| compound | symmetry | theory | result | measured |
|---|---|---|---|---|
| manganese monoboride | #141 | r²SCAN | site magnetic moment (max.) 2.25 Bohr magnetons; saturation magnetisation μ_0M_s 1.52 T; abs((N_↑ − N_↓)/(N_↑ + N_↓)) at EF 6 %; ferromagnetic stabilization energy relative to the lowest competing magnetic order 11 meV per magnetic atom | MnB (Pnma): saturation moment per atom 0.96 μB (0 K) |
| CoWO3(SeO4) | Pbcm | r2SCAN+U+rVV10 | site magnetic moment (max.) 2.58 Bohr magnetons; saturation magnetisation μ_0M_s 0.00 T; ferromagnetic stabilization energy relative to the lowest competing magnetic order -6 meV per magnetic atom | - |